In (R-3m, #166); LDA (VWN) (remark: doubtful: it includes the strain energy of another functional's geometry); E − E(Pm-3m) -66.62 meV per atom
LaAlO3 (P63/mmc); MACE-MPA-0 (machine-learned potential); E − E(Pm-3m) 227.9 meV per atom
PbHfO$_3$ (Amm2, #38); DFT-PBEsol; E − E(Pm-3m) -28.37 meV per atom
SrTiO$_3$ (P4mm, #99); DFT-PBE; E − E(Pm-3m) -1.04 meV per atom
tetragonal SrSnO3 (I4/mcm); rigid-ion Morse (force field); E − E(Pm-3m) -3.71 meV per atom
AgNbO$_3$ (R-3, #148); DFT-PBE; E − E(Pm-3m) -56.21 meV per atom
SrNbO3 (I4/mcm); SevenNet-l3i5 (machine-learned potential); E − E(Pm-3m) -3.73 meV per atom
YAlO$_3$ (R-3c, #167); DFT (LDA) (remark: doubtful: it includes the strain energy of another functional's geometry); E − E(Pm-3m) -102.9 meV per atom
tetragonal perovskite BaTiO$_3$; DFT-PBE; E − E(Pm-3m) -11.49 meV per atom
macedonite (PbTiO$_3$); DFT-PBE (remark: doubtful: it relaxed to a cell whose proportions differ from the given one's by over 8%); E − E(Pm-3m) -43.95 meV per atom
A15 Cr$_3$Ge; MACE-MPA-0 (machine-learned potential); E − E(Pm-3m) -254.5 meV per atom
tetragonal NaNbO$_3$ (P4/mbm, #127); CHGNet 0.3.0 (machine-learned potential); E − E(Pm-3m) -12.41 meV per atom
TaRu$_3$ (R-3m, #166); DFT (LDA) (remark: doubtful: it includes the strain energy of another functional's geometry); E − E(Pm-3m) -2.18 meV per atom
RbAgF$_3$ (Pm-3m, #221), initial space group I4/mcm; DFT-PBE; E − E(Pm-3m) -0.48 meV per atom; ν$_H$ 0.341; polycrystalline longitudinal sound velocity 4.189 km/s; aggregate shear-wave velocity V$_S$ 2.059 km/s; Θ$_D$ (elastic) 264.7 K
RbF (F-43m, #216); SCAN; E − E(Pm-3m) 73.39 meV per atom
cubic BaSnO3 (Pm-3m), started as R3m; DFT (LDA) (remark: doubtful: it includes the strain energy of another functional's geometry); E − E(Pm-3m) 0.01 meV per atom
cubic BaZrO$_3$ (Pm-3m, #221), initial space group R3m; DFT-PBEsol; E − E(Pm-3m) 0.02 meV per atom
Sb (R-3m, #166), initial space group P21/m; PET-MAD-S 1.6 (machine-learned potential) (remark: doubtful: it includes the strain energy of another functional's geometry); E − E(Pm-3m) 1.32 meV per atom
cubic ReO3 (Pm-3m), started as R-3c; MACE-MPA-0 (machine-learned potential); E − E(Pm-3m) 0.00 meV per atom
LaGaO$_3$ (Imma, #74); DFT-PBE; E − E(Pm-3m) -60.75 meV per atom
cubic AlF$_3$, relaxed from the R32 structure; DFT-PBE; E − E(Pm-3m) 0.00 meV per atom
CaZrO$_3$ (R-3, #148); DFT-r2SCAN (remark: doubtful: it includes the strain energy of another functional's geometry); E − E(Pm-3m) -173.0 meV per atom
cubic perovskite PbZrO$_3$, Pmmm prior to relaxation; revTPSS; E − E(Pm-3m) 0.00 meV per atom
SrZrO3 (Cmcm); DFT-PBE (remark: doubtful: it includes the strain energy of another functional's geometry); E − E(Pm-3m) -40.55 meV per atom